Compound	Symmetry	Method	Remark	Formation energy referenced to the Pmma phases of NbPt and NbNi [meV atom⁻¹]
intermetallic Nb4NiPt3	Fmm2	SG4	doubtful: it includes the strain energy of another functional's geometry	13.03